DFT results

Q: What does DFT (PBEsol) give for SiSn [Fmmm] (remark: without LO-TO splitting)?
A: The top optical phonon is 412 cm-1.

Q: What does r2SCAN meta-GGA give for WMo [Cmme] (remark: without LO-TO splitting)?
A: The top optical phonon is 255 cm-1.

Q: What does MACE-MPA-0 (machine-learned potential) give for CdZnSSe [P3m1] (on the lattice of HgZnSSe) (remark: without LO-TO splitting)?
A: The top optical phonon is 252 cm-1.

Q: What does SevenNet-l3i5 (machine-learned potential) give for alpha-GeTe (remark: without LO-TO splitting)?
A: The top optical phonon is 138 cm-1.
In experiments on GeTe (R3m), the highest zone-centre phonon is 123 cm⁻¹ (rhombohedral, A1 mode, Raman).